DFT results

formula, space group, case, theory, result
AlB4BiGa2O12, C2, -, r2SCAN, electronic contribution to the dielectric constant from r2SCAN 3.63
Ti3W13, R-3m, (11-20) surface, r2SCAN, work function φ 4.81 eV
Ta-Ir compound Ta8Ir, R-3, (10-11)-oriented surface, r2SCAN+rVV10, E_surf 3.30 J/m^2
rubidium platinum carbide (Rb2PtC2), P-3m1, -, Boltzmann equation in r2SCAN, "wave-like tunneling fraction of the lattice thermal conductivity at 300 K from the Boltzmann transport equation with r2SCAN 1.86 %; ratio of largest to smallest principal lattice thermal conductivity at 300 K from the phonon Boltzmann equation at the r²SCAN level 11.49; lattice thermal conductivity along the least conductive direction at 300 K (BTE, r2SCAN) 1.44 W m⁻¹ K⁻¹; mean phonon Γ/ω at 300 K (r2SCAN BTE) 2.38 %; directionally averaged lattice thermal conductivity κL at 300 K from the r2SCAN phonon BTE 6.48 W m⁻¹ K⁻¹; direction-averaged κL (r2SCAN, 300 K, 20 nm grains) 3.65 W m⁻¹ K⁻¹"
CuInSSe, I2_12_12_1, -, r2SCAN, volume per atom 22.8 Å3/atom
tantalum niobium carbide (Ta4Nb2C5), C2/m, -, r2SCAN, mass per unit volume 12.15 g/cc; signed distance to the hull of all other phases (positive above) 5 meV atom⁻¹; E_coh 8.23 eV/atom; N(EF) 0.33 per eV per atom
BaCaZr2O6, I4mm, -, r2SCAN+rVV10, computed band gap Eg 3.89 eV
cubic perovskite BaNbO3, -, -, r2SCAN, shear modulus μ 99 GPa; Young's modulus 253 GPa